- cesium lithium sulfate [P63]: AM05 (remark: doubtful: it includes the strain energy of another functional's geometry) formation energy -1.9 eV per atom
- RuGe [F-43m]: PBEsol formation energy 0.6 eV per atom
- Ca2TiMnO6 [P4/mmm]: RPBE (remark: not the ground state) formation energy -2.6 eV per atom
- Pb4CdSe5 [I4/mmm]: LDA formation energy -0.5 eV per atom
- Au3Mg [Pm-3m]: PET-OMat-S (machine-learned potential) formation energy -0.4 eV per atom
- TaMoS2Se2 [P3m1]: PET-OMAD-S (machine-learned potential) (remark: doubtful: it includes the strain energy of another functional's geometry) formation energy -0.9 eV per atom
- CoAl3 [Pm-3m]: SevenNet-l3i5 (machine-learned potential) formation energy -0.3 eV per atom; vs measured: CoAl3 (phase not stated): formation enthalpy = -36.4 kcal/mol (298 K)
- TaTi2C2Si [P-6m2]: r²SCAN formation energy -0.9 eV per atom
- MoFeAl [I4mm]: PBEsol formation energy -0.2 eV per atom
- CdPbO2 [P4/nmm]: rev-vdW-DF2 formation energy -1.1 eV per atom
- SnSi4C5 [P3m1]: PET-MAD-S 1.6 (machine-learned potential) formation energy 0.0 eV per atom
- CdZnGa4O8 [F-43m]: PBEsol formation energy -1.8 eV per atom
- HfTi2O6 [C222]: PBEsol (remark: doubtful: it includes the strain energy of another functional's geometry) formation energy -3.0 eV per atom
- ScGaO3 [Pm-3m]: optB88-vdW formation energy -2.3 eV per atom
- InScO3 [R32]: LDA formation energy -2.9 eV per atom
- HfPt3Se8 [C2/m]: LDA (remark: doubtful: it includes the strain energy of another functional's geometry) formation energy -0.6 eV per atom
- Ca2LuTaO6 [P4/mmm]: PBE (remark: doubtful) formation energy -3.0 eV per atom
- Sr2BN2Br [R-3m]: PBEsol formation energy -1.5 eV per atom
- Cd3ZnSe4 [Pm]: PBEsol+D3(BJ) (remark: doubtful: it includes the strain energy of another functional's geometry) formation energy -0.5 eV per atom
- NbW [P4/nmm]: MACE-MPA-0 (machine-learned potential) formation energy 0.0 eV per atom
- IrRuSi2 [Pmn21]: SCAN (remark: doubtful: it includes the strain energy of another functional's geometry) formation energy -0.7 eV per atom
- LiSbTe2 [R-3m]: r2SCAN+D3(BJ) formation energy -0.5 eV per atom
- ZnCdCu4O6 [Cm]: PBEsol formation energy -0.6 eV per atom
- BaCoCO2 [P4/mmm]: PBE formation energy -0.5 eV per atom
- Zr2InC MAX phase: PBE formation energy -0.8 eV per atom
- AuPd3In4 [P3m1]: vdW-DF-C09 (remark: doubtful: it includes the strain energy of another functional's geometry) formation energy -0.2 eV per atom
- PbWSe4 [P2/m]: r2SCAN+rVV10 (remark: doubtful: it includes the strain energy of another functional's geometry) formation energy -0.3 eV per atom
- Li2Pd3SN8 [R-3m]: MACE-MPA-0 (machine-learned potential) formation energy 0.9 eV per atom
- KBaHfNbO6 [F-43m]: LDA (remark: doubtful: it includes the strain energy of another functional's geometry) formation energy -3.3 eV per atom
- Nb5CN4 [P-6m2]: PBE (remark: doubtful: it includes the strain energy of another functional's geometry) formation energy -1.0 eV per atom
- lead palladium oxide [Imma]: SevenNet-l3i5 (machine-learned potential) formation energy -0.8 eV per atom
- LaScIr4 [F-43m]: PET-OMat-S (machine-learned potential) formation energy -0.7 eV per atom